First-principles data

Sc4MgAgZn2 (space group R-3m) | r²SCAN | bulk modulus: 74 GPa
BaY2F8 (space group C2/m, #12) | r²SCAN | bulk modulus: 89 GPa
TiTaC (space group C2/m, #12) | r²SCAN | bulk modulus: 209 GPa
Cd2OS (space group P3m1, #156) | r²SCAN | bulk modulus: 75 GPa
BaNiMo2O8 (space group R-3, #148) | r²SCAN+U | bulk modulus: 50 GPa
Y6Ir5Ag (space group Immm, #71) | r²SCAN | bulk modulus: 126 GPa
Y2Cu (space group Pnma, #62) | r²SCAN | bulk modulus: 56 GPa
ZrAgAuZn (space group F-43m, #216) | r²SCAN | bulk modulus: 132 GPa
Ba2SmReO6 (space group Fm-3m, #225) | r²SCAN | bulk modulus: 151 GPa
HfMnRh2 (space group P4/mmm, #123) | r²SCAN | bulk modulus: 189 GPa
La2Mg4IrPt (space group Amm2) | r²SCAN | bulk modulus: 64 GPa
CoCrS3 (space group P21/m, #11) | r²SCAN | bulk modulus: 78 GPa
Sr3CaMg8 (space group R3m, #160) | r²SCAN | bulk modulus: 28 GPa
AgMg2GaSe4 (space group I-42m, #121) | r²SCAN+rVV10 | bulk modulus: 55 GPa
NiAuSb4 (space group P21/c, #14) | r²SCAN | bulk modulus: 89 GPa
MnP2 (space group Pnnm, #58) | r²SCAN | bulk modulus: 115 GPa
CrZrSbO6 (space group P42nm, #102) | r²SCAN+U | bulk modulus: 213 GPa
ZrNiSi (space group Pnma, #62) | r²SCAN | bulk modulus: 173 GPa
V2CrAl (space group P4/mmm, #123) | r²SCAN | bulk modulus: 120 GPa
TaNb (space group Fd-3m) | r²SCAN | bulk modulus: 189 GPa
Sc2PtSi2 (space group C2/m, #12) | r²SCAN | bulk modulus: 129 GPa
TiMo5Al2 (space group P-4m2, #115) | r²SCAN | bulk modulus: 215 GPa
CaAg4In (space group F-43m, #216) | r²SCAN | bulk modulus: 76 GPa
YAuIn2 (space group I4/mmm, #139) | r²SCAN | bulk modulus: 73 GPa